Simulation summary

SevenNet-l3i5 (machine-learned potential) gives Sr2WTiO6 (space group C2/m) (-2.4% uniaxial strain along [100], other dimensions held) a ΔE vs. the undeformed cell of 5.267 meV per atom and a σ_uniaxial (tensile > 0) of -5.374 GPa.
GGA-PBEsol predicts that Be4FePb (space group F-43m) has a V/N of 10.6 Å³/atom.
GGA-PBEsol predicts that Ag2InAsTe4 (space group I-4) has a V/N of 33.0 Å³/atom.
HSE predicts that stannite Ag2ZnSiSe4 (space group I-42m) (-0.5% biaxial strain in the (001) plane) has a computed minimum vertical band gap of 1.525 eV, a ΔE vs. the undeformed cell of 0.258 meV per atom and an average in-plane stress (tensile positive) of -0.312 GPa.
SevenNet-l3i5 (machine-learned potential) predicts that Lu9Al3SO2 (space group P-3m1) has a V/N of 20.6 Å³/atom.
GGA-PBEsol predicts that InAl5P5Sb (space group Cm) has a computed E_g of 0.71 eV.
GGA-PBEsol predicts that PdPtNi6 (space group P-6m2) (spins alternating (0001) planes) has a net magnetic moment μ of 0.01 Bohr magnetons per atom.
MACE-MPA-0 (machine-learned potential) predicts that Sc6MnTeSe (space group P-62m) has an isotropic shear modulus μ (Hill approximation) of 30.79 GPa, an isotropic Young's modulus in the Voigt–Reuss–Hill (VRH) scheme of 78.96 GPa, a C11 of 94.45 GPa, a C12 of 46.07 GPa, a C13 of 41.85 GPa and a C33 of 95.12 GPa.
r²SCAN gives PtCo4In (space group P-6m2) (remark: doubtful: it includes the strain energy of another functional's geometry) a formation enthalpy of 0.23 eV/atom.
BEEF-vdW gives Sc3Hf3MnTeSe (space group P-6) (no spin) (remark: doubtful: it includes the strain energy of another functional's geometry) a total energy relative to the ferromagnetically initialized calculation of 30.78 meV per Mn atom.
LAK predicts that Co2PdSi2 (space group P4/mbm) has an electronic DOS in a window of about ±0.2 eV centered on the Fermi energy of 0.509 states/eV per atom.
GW (G₀W₀@r2SCAN) predicts that Cs2SnCl4I2 (space group I4/mmm) has a computed minimum vertical band gap of 3.598 eV and a median optical transition energy of 10.47 eV.
HSE03 gives MoSbF6 (space group R-3) a computed E_g of 3.19 eV.
GGA-PBEsol gives NpNi2Ge2 (space group I4/mmm) an electronic DOS in a window of about ±0.4 eV centered on the Fermi energy of 1.818 states/eV per atom and a largest on-site spin moment of 3.442 μ_B.
LC-ωPBE gives SrLiSeF (space group P4/nmm) a computed minimum vertical band gap of 8.920 eV.
MS-PBEl predicts that SnMoSSe3 (space group Pm) (remark: doubtful: the average over energy may be far from the value at the Fermi level itself, and can even change the other way) has an electronic DOS in a window of about ±0.2 eV centered on the Fermi energy of 0.320 states/eV per atom.